At the r2SCAN with spin–orbit coupling level, Ca2 Fe1 Ge3 Pt4 (space group P-4m2, tetragonal) shows a magnetic anisotropy constant of -3.18 MJ/m³, a magnetic anisotropy energy of -3.6 meV per magnetic atom and a spin magnetisation of 0.18 T.
According to r2SCAN with spin–orbit coupling, Ga2 Mg1 Ni1 Rh4 (space group P4/mmm, tetragonal) has a magnetic anisotropy constant of -0.21 MJ/m³, a magnetic anisotropy energy of -0.14 meV per magnetic atom and a spin magnetisation of 0.25 T.
According to r2SCAN with spin–orbit coupling, As1 Fe1 Se1 (space group Pmn21, orthorhombic) has a magnetic anisotropy constant of 0.24 MJ/m³ and a magnetic anisotropy energy of 0.073 meV per magnetic atom.